DFT results

According to GGA-PBE, 1T-palladium ditelluride (at 8 GPa) has a theoretical band gap of 0.00 eV. Measurements on PdTe2 (C6, P-3m1) at ambient pressure find a band gap of 0 eV (a metal, no gap).
At the MACE-MPA-0 (machine-learned potential) level, Pb2SeTe (P-4m2) shows a volume of 44.4 Å³ per atom.
At the HSE06@PBE level, Na2TaNbO6 (R-3) (uniaxial [0001] strain of -3%) shows a theoretical band gap of 4.08 eV.
At the LDA level, ordered Cs0.5K0.5Cl (Cmcm) shows a mean electron effective mass of 0.43 electron masses.
At the GGA-PBEsol level, Mg2TiHfO6 (R3) (lattice parameters set to Mg2TiGeO6 values) shows a static dielectric constant of 14.1.
At the PET-OMat-S (machine-learned potential) level, In2AlN3 (C2/m) shows a formation energy of -0.07 eV per atom.
At the HSE06@PBE level, InGa2Al3As6 (Cm) (-0.5% (001) biaxial strain) shows a theoretical band gap of 1.40 eV.
According to r²SCAN+D3(BJ), W2Nb2Se7Te (Pm) (-1.5% (001) biaxial strain) has a lattice constant a of 5.815 Å, a lattice constant b of 3.357 Å, a lattice constant c of 13.12 Å, a density of 8.001 g/cm³, a mean distance to the nearest neighbour of 2.551 Å and a shortest distance from W to its first shell of neighbours of 2.517 Å.